Within ωB97M-V//r2SCAN+rVV10 with a CCSD(T) cluster correction, the reaction GeH4(g) + H* → GeH3* + H2(g) (exchange with a surface group; the molecule's Ge atom gives one of its own H atoms to the leaving group, and takes the surface's) at a surface Ge atom on H/Ge(110) (A = 1.36 nm² per surface cell) (remark: not checked against measurements) is found to have an adsorption energy before reaction (negative if bound) of -0.17 eV, a reaction energy (from the separated reactants to the separated products) of -0.39 eV, a reaction energy (from the separated reactants to the adsorbed products, before desorption) of -0.44 eV and a desorption energy of the gaseous product of 0.05 eV.
the gas-phase reaction Al(NMe2)3 + H2O → Al(NMe2)2(OH) + HNMe2 was studied in transition-state theory on ωB97M-V//PBE0-D3(BJ) (remark: not checked against measurements; the saddle lies below the separated products; the reactants first form a complex; the barrier from the reactants' complex may be much higher), where its log10 of the rate per molecule in s⁻¹ under 100 Pa of the co-reactant (300 °C) equals 6.9 and its log10 of the rate per molecule in s⁻¹ under 100 Pa of the co-reactant (400 °C) equals 6.3.
the second intermediate in the aqueous cleavage of the Si-O bond of Si(OH)2F-OH by H3PO4 (3 further explicit waters, etchant at 1 mol/L, associative path; at this point: adduct) was studied in B3LYP-D4/C-PCM, where its Si-O distance (bond to the leaving group) equals 1.913 Å.
An O atom (bonded to 1 H at 0.98 Å and 2 Zn at 1.93 to 1.97 Å; bonded to the added H; 1.2 Å into the amorphous InGaZn4O7 from the interface) at Si on Zn's site with added H (charge +1; 2.6 Å into the amorphous InGaZn4O7 from the interface) in a stack of a-Al2O3 on a-InGaZn4O7 was studied in PBEsol ΔSCF on HSE06 geometries (remark: atoms' shifts narrowly missed their lab check; one small model of the interface; includes a wider rearrangement of the stack), where its core-level O 1s binding-energy shift (relative to the same atom without the defect) equals 1.50 eV, its initial-state part of the O 1s shift (relative to the same atom without the defect) equals 0.72 eV and its final-state (screening) part of the O 1s shift (relative to the same atom without the defect) equals 0.78 eV.
Within LAK + Landauer transport, the [1-210](10-15) symmetric tilt GB (tilt axis, then GB plane) in hcp Zr (remark: the same calculation in r2SCAN missed its lab check) is found to have a specific resistance of 2.35 fΩ m², a mean electron reflection probability of 56.6 % and a Landauer conductance per area of 0.2407 ×10¹⁵ S/m².
Within r2SCAN+rVV10//rev-vdW-DF2, the reaction CH3CCH* → CH3CC* + H* on Al/Rh-terminated RhAl(110) (remark: not checked against measurements) is found to have a reaction energy (each species adsorbed separately) of 0.44 eV.
Within PBEsol, vacancy-mediated niobium diffusion on the copper sublattice in copper (Fm-3m) (path: the lowest for long-range travel) is found to have a migration barrier of 0.72 eV.
Within B3LYP-D4/C-PCM, the third transition state in the aqueous cleavage of the Si-N bond of Si(NH2)3-NHSiF3 (a cluster model of silicon nitride) by water (3 further explicit waters, in pure water, associative path; at this point: Si-N breaks) is found to have a Si-N distance (bond to the leaving group) of 2.788 Å and a magnitude of the imaginary frequency of 62 cm-1.
A Zn atom (neighbours O at 1.93, 1.97 and 1.99 Å; H at 1.60 Å; nearest metal In at 2.82 Å; 1.6 Å from the defect) at interstitial H (charge -1; as H on metal; nearest metals Zn at 1.6 Å, In at 2.0 Å, Zn at 2.3 Å, Zn at 2.8 Å and In at 3.3 Å) in non-crystalline In-Zn oxide of metal composition In:Zn = 1:2 was studied in LAK on r2SCAN geometries (remark: such values missed their lab check; a learned potential made the glass; usually not the lowest form at this charge), where its quadrupole coupling C_Q of ⁶⁷Zn equals 16.4 MHz and its field-gradient asymmetry η equals 0.84.
Within rev-vdW-DF2, the reaction RhH(PF3)4(g) + 2 SiH2I2(g) → RhSi(s) + SiI4(g) + 4 PF3(g) + 5/2 H2(g) (remark: this method missed its lab check, putting depositions too far uphill) is found to have an electronic reaction energy of 0.10 eV, a reaction free energy with each gas at 1 bar (200 °C) of -3.06 eV, a reaction free energy with each gas at 1 bar (300 °C) of -3.65 eV and a reaction free energy with each gas at 1 bar (400 °C) of -4.24 eV.
Within PBE0-D3(BJ)//ωB97X-D3(BJ), the gas-phase dissociative electron attachment e⁻ + Co(NMe2)2 → Co(NMe2) + NMe2⁻ (remark: not checked against measurements; a ground state's spin is unsure; an electronic state is unsure) is found to have a thermochemical threshold energy at 0 K of 2.55 eV.
Within r²SCAN, substitutional gold on the zinc site in wurtzite zinc monoxide (charge -1, atom: O with 3 Zn at 1.92 to 2.00 Å and 1 Au at 2.06 Å, 2.1 Å from the defect) is found to have a Bader charge of O (ground state) of -1.15 e and a change in the Bader charge of O (from the perfect crystal) of 0.12 e.
Within r2SCAN with half a core hole, an O atom (neighbours Ga at 1.76 Å (which has 4 O), Ga at 1.80 Å (4 O)) in amorphous Ga2O3 (defect-free, quenched sample 3, 1 eV broadening, energy scale calibrated to ZnO's measured peak) (remark: such values missed their lab check; a learned potential made the glass) is found to have an onset of the O K-edge absorption (where the cross-section reaches 0.25 Mb) of 532.28 eV, a centroid of the O K-edge absorption (over 528 to 548 eV) of 539.23 eV, a peak energy of the O K-edge absorption (1st of 3 peaks) of 535.1 eV, a peak energy of the O K-edge absorption (2nd of 3 peaks) of 539.6 eV and a peak energy of the O K-edge absorption (3rd of 3 peaks) of 546.8 eV.
Within r²SCAN, an O atom (neighbours Ga at 1.87 Å (which has 5 O), Ga at 1.89 Å (4 O), Zn at 2.00 Å (4 O), In at 2.24 Å (6 O)) in non-crystalline InGaZnO4 formed by cooling at 3 kelvin per picosecond (defect-free quenched configuration #8) (remark: not checked against measurements; a learned potential made the glass) is found to have an initial-state O 1s binding-energy shift (relative to its element's mean in the defect-free film) of 0.64 eV.
a-HfO2/a-In3GaZn2O8 interface with a nearby oxygen vacancy (2.0 Å into the a-HfO2 from interface 1) was studied in HSE06 (remark: one site in one model; shallow levels aren't counted; a lower structure may be missing), where its stable charge across the gap of amorphous In3GaZn2O8 equals 2 e.
A suspended (100)-oriented film, 0.75 nm in thickness, of ruthenium monoaluminide (Pm-3m) (5 atomic layers thick, Al-terminated top and bottom, top side covered with 5.6 ordered H adatoms per nm², current in the [010] direction at 300 K) was studied in RPBE on rescaled r2SCAN geometries (remark: not checked against measurements), where its ballistic conductance per width equals 4.79 G₀/nm, its ballistic conductance per cross-sectional area equals 0.492 ×10¹⁵ S/m², its ratio to the bulk's ballistic conductance per area equals 0.396, its ratio to the bulk's conductivity (at the same constant relaxation time) equals 0.374 and its ratio to the clean film's ballistic conductance (along the same crystal direction) equals 1.01.
Within B2GP-PLYP-D3(BJ)//ωB97X-D3(BJ), gaseous SeMe(NCO) (name: (isocyanato)(methyl)selenium) (remark: not checked against measurements) is found to have a vertical ionization energy of 8.63 eV, an adiabatic ionization energy of 8.48 eV, an adiabatic electron affinity of 1.31 eV and an anion vertical detachment energy of 3.34 eV.
Substitutional calcium on the dysprosium site in dysprosium(III) oxide (Ia-3) (Wyckoff 8a site, 6-fold coordinated by O, mean neighbour distance 2.28 Å) was studied in HSE06 (remark: a charge may not be stable; a lower state may be missing; the carriers may be the host's own; the host's gap may be too narrow; not checked against measurements; 4f levels left out), where its transition level above valence band (+2/+1) equals 0.14 eV and its transition level below conduction band (+2/+1) equals 5.34 eV.
Within PBEsol ΔSCF on r2SCAN+rVV10 geometries, a C atom (in C5H5; bonded to H and 2 C, and to Ir of the surface; one of 5 alike) of the adsorbed product of the step RuCp2 → Ru(C5H5)* + C5H5* on Ir(111) with a quarter monolayer of O adsorbed at fcc hollows in a (2×2) pattern (surface coverage 0.98 nm⁻²) (remark: not checked against measurements; the product may have lower forms) is found to have a core-level C 1s binding-energy shift (relative to C bonded to H, 2 C and Ru in gaseous RuCp2, after adding the adsorbate-free surface's work function) of -0.26 eV.
Within r2SCAN+rVV10, formerly bare MgO(100) after exchanging 0.7 O per nm² for Br at 2 Br per O (surface area of 1.41 nm² per cell) (remark: from a provisional projection) is found to have a mean Br-Mg ICOHP (added Br bonded to 2 Mg) of -1.04 eV and a mean Br-Mg bond order ICOBI (added Br bonded to 2 Mg) of 0.16.
Within RPBE//rev-vdW-DF2, the dissociation of adsorbed SiCl2N(C(CH3)(NCH(CH3)2))(CH(CH3)2) into adsorbed iPr-amd and adsorbed SiCl2 on Co/Si-terminated CoSi(100) (iPr-amd: N,N'-diisopropylacetamidinate) (remark: not checked against measurements) is found to have a reaction energy (each species adsorbed separately) of -0.46 eV.
Within r2SCAN with HSE06 band edges, substitutional rhenium on the hafnium site in monoclinic hafnium dioxide (remark: spin-orbit coupling matters here, and is left out; less sure for a partly filled d or f shell; the host's gap may be too narrow) is found to have a transition level above valence band (0/-1) of 4.48 eV, a transition level below conduction band (0/-1) of 1.21 eV, a transition level above valence band (-1/-3) of 4.86 eV and a transition level below conduction band (-1/-3) of 0.83 eV.
Within rev-vdW-DF2, an ordered monolayer of the thiol C10H5F17S (R-SH → RS* + H*, R = 1H,1H,2H,2H-perfluorodecyl, H* on a surface anion) on bare monoclinic ZrO2(-111) substrate (2.25 molecules per square nanometre, with 1 in the computational cell) (remark: not checked against measurements) is found to have a reaction energy per molecule (from the uncoated surface and the gas, negative if favourable) of -2.00 eV and a reaction energy per area (from the uncoated surface and the gas, negative if favourable) of -4.5 eV/nm².
Within LAK, Al2BLaRu2 (P4/mmm) (r2SCAN lattice parameters and atomic positions) is found to have a product ρλ of resistivity and mean free path (constant mean free path, along a) of 27.2 ×10⁻¹⁶ Ω m², a product ρλ of resistivity and mean free path (constant mean free path, along c) of 19.5 ×10⁻¹⁶ Ω m² and a product ρλ of resistivity and mean free path (constant mean free path, from the conductivity's mean over directions) of 24.0 ×10⁻¹⁶ Ω m².
Within HSE06 on r2SCAN geometries, an O atom (neighbours Ga at 1.83 Å (which has 3 O), Ga at 1.86 Å (4 O), Zn at 1.94 Å (4 O); 3.04 Å from the defect) at an O vacancy (charge +1; the missing O was bonded to 3 Ga; nearest metals Ga at 1.9 Å, Ga at 1.9 Å, Ga at 2.1 Å, Ga at 3.5 Å and Ga at 3.6 Å) in amorphous In-Ga-Zn oxide (In:Ga:Zn = 1:3:2) (remark: a learned potential made the glass; this form is never the stable one in HSE06) is found to have a net s spin on the atom (in its PAW sphere) of 0.007 electrons and a net p spin on the atom (in its PAW sphere) of 0.049 electrons.
Within HSE06 on r2SCAN+rVV10 geometries, Ti-site-substituted SrTiO3 in the perovskite structure (1 Hf per 4 f.u.) ((110) epilayer with 0% biaxial strain, sp. gr. P1) (remark: not checked against measurements; for one orientation of the dopants) is found to have a computed band gap of 3.78 eV.
Within HSE06-D3(BJ)//r2SCAN+rVV10 with a ωB97M-V cluster correction, the etch step (*O)3Si(OCH3) + HCl(g) → (*O)2SiCl(OCH3) + *OH (HCl breaking the Si-O back bond) on α-cristobalite SiO2 cut along the (101) plane and hydroxylated to 4.9 Q³ Si–OH groups per nm² (simulation cell of 1.63 nm²) (remark: r2SCAN+rVV10 missed its lab check on barriers) is found to have an activation barrier (from the adsorbed state) of 1.60 eV, a transition-state energy (relative to the separated reactants) of 1.21 eV and a reverse barrier of 0.35 eV.
An In atom (bonded to 5 O; 3.69 Å from the defect) at interstitial H (charge +1; as a hydroxyl; nearest metals Ga at 2.3 Å, Ga at 2.5 Å, Zn at 2.7 Å, Ga at 3.3 Å and In at 3.3 Å) in amorphous In-Ga-Zn-O (In:Ga:Zn = 2:1:2) was studied in HSE06 on r2SCAN geometries (remark: such values missed their lab check, which had only other elements; a learned potential made the glass; includes a lasting rearrangement of the glass; the sign means little, as η is near 1), where its quadrupole coupling C_Q of ¹¹⁵In equals 248 MHz.
Substitutional potassium on the gallium site in wurtzite gallium mononitride (P6_3mc) (ground-state configuration in each charge state) was studied in DD-r2SCAN (remark: not checked against measurements), where its transition level above valence band (-1/-2) equals 1.94 eV, its pressure coefficient of the transition level's height above the valence band (-1/-2) equals 4 meV/GPa and its pressure coefficient of the transition level's depth below the conduction band (-1/-2) equals 33 meV/GPa.
SiH(NMe2)3 adsorbed on bare C54-TiSi2(001) (intact molecule, surface coverage 0.64 nm^-2) was studied in optB88-vdW (remark: not checked against measurements; the thin slab distorts; the surface is metastable, as it has a lower form), where its adsorption energy (negative if bound) equals -1.40 eV.
TiO2 in the rutile structure with Ti partially replaced by Ba and Ta (1 and 2, respectively, in 8 formula units) (lowest-energy config. found, stress = 0, SG Cm, ideal rutile axes, a ≤ b) was studied in PBEsol (remark: not checked against measurements; the rutile cell is probably only metastable; the rutile cell is partly reconstructed; undoped rutile TiO2 comes out much too soft; includes local shifts around the defects), where its mean polar displacement of Ti along a equals 0.121 Å, its mean polar displacement of Ti along b equals 0.121 Å, its mean polar displacement of Ti along c equals 0.088 Å and its ionic polarization from formal charges equals 29.3 μC/cm².
Within rev-vdW-DF2, the reaction HBr* → Br* + H* on Si-terminated TiSi(210) (axes b < c < a) (remark: not checked against measurements) is found to have a reaction energy (each species adsorbed separately) of -1.27 eV.